First-principles data

HSE12s+SOC predicts that the CaAl2Si2-type As2BaMg2(11-20) surface (13.4 Å slab) has a theoretical bandgap energy of 1.9 eV. DFT (PBEsol) predicts that Mo_Ni in InNi3 in P63/mmc (1-in-18 replacement) has a length of lattice vector a of 5.304 Å, a lattice parameter c of 4.202 Å, an average bond length at the dopant site (12 nearest neighbors) of 2.631 Å and a ΔV/V (per-atom volumes) of 2.092 %. DFT (PBEsol) gives neutral V_C in CHf2In MAX phase (32-atom supercell) an average DOS within approximately ±0.4 eV of the Fermi level of 0.351 states/eV per atom. PET-OMAD-S (machine-learned potential) predicts that ordered Rb0.5K2.5P in P3m1 has a lowest optical phonon frequency at Γ (imaginary shown as negative) of 35.18 cm-1. PET-OMAD-S (machine-learned potential) gives Hf_Mo in beta-MoSi2 (1-in-9 replacement) a substitution energy E_sub of 0.4 eV. DFT (r2SCAN) gives In_Co in AlCoMn2 in F-43m (1-in-8 replacement) (remark: doubtful) a length of lattice vector a of 6.001 Å, an average bond length at the dopant site (8 nearest neighbors) of 2.825 Å and a ΔV/V (per-atom volumes) of 4.795 %. PET-OMat-S (machine-learned potential) gives Nb5Cu in P4/mmm a volume per atom of 17 Å³ per atom. PBEsol+DMFT predicts that Ni substituting for In in TlSe-type InGaTe2 in I4/mcm (1 in 8) has a largest long-lived d-shell local moment in the paramagnetic state of 0.992 μB and a largest instantaneous d-electron local moment of 1.032 μB.